At the r²SCAN level, ZrMo2Be2 (space group P4/mbm) shows a formation energy of -0.1 eV/atom.
At the HSE level, TiPtO$_{4}$ (space group Imma) shows a volume of 13 Å³/atom.
At the r2SCAN+U level, Fe$_{4}$La$_{3}$SrO$_{12}$ (space group Pm) shows a volume of 12 Å³/atom.
According to r²SCAN, MnCaPF (space group P4/nmm) has a calculated least direct gap of 1.21 eV.
At the r²SCAN level, CrO$_{2}$ (space group C2/m) (element: Li) shows a mean binding energy of Li in the voids of 3.53 eV per atom, a mean voltage on filling with Li of 3.53 V, a swelling on filling with Li of 3.1 %, an energy above rivals once filled with Li of 14 meV per atom and a mean voltage of filling it with Li of 3.53 V.
According to r²SCAN, monoclinic Cr$_{3}$Te$_{4}$ has a calculated band gap of 0.0 eV.
At the GGA-PBE level, CoMo$_{5}$B$_{4}$ (space group P4/m) shows a shear modulus of 164 GPa and a Young's modulus of 416 GPa.
At the r²SCAN level, spinel Al$_{2}$CdO$_{4}$ (space group Fd$\bar{3}$m) shows a volume of 10 Å³/atom.
At the r²SCAN level, Ni$_{11}$Ca$_{3}$B$_{4}$ (space group P6/mmm) shows a calculated band gap of 0.0 eV.
At the r2SCAN+U level, CrMn$_{2}$F$_{6}$ (space group C2/m) shows a density of 3.98 g/cm³ and an energy above competing phases of 59 meV/atom.
According to r2SCAN+U, CoAgCs$_{2}$F$_{6}$ (space group I4/mmm) has a calculated least direct gap of 1.16 eV.
At the r²SCAN level, Pt$_{4}$CsSi$_{4}$ (space group I4/m) shows a shear modulus of 34.3 GPa and a Young's modulus of 92.8 GPa.
According to r²SCAN, RuNaRbO$_{3}$ (space group Cmcm) has a largest atomic moment of 0.92 μB, a magnetisation of 0.00 T and a lead of parallel spins over the best other order of -22 meV per magnetic atom.
According to r²SCAN, Mn$_{2}$Cu$_{2}$BaS$_{4}$ (space group P2/m) has a net magnetic moment of 0.0 μB/atom.
According to r²SCAN, Y$_{2}$EuO$_{4}$ (space group Fd$\bar{3}$m) has a largest atomic moment of 6.59 μB, a magnetisation of 0.00 T and a lead of parallel spins over the best other order of -3 meV per magnetic atom.
At the r²SCAN level, OsSr$_{3}$N$_{3}$ (space group P6$_{3}$/m) shows a largest atomic moment of 0.55 μB, a magnetisation of 0.00 T and a lead of parallel spins over the best other order of -36 meV per magnetic atom.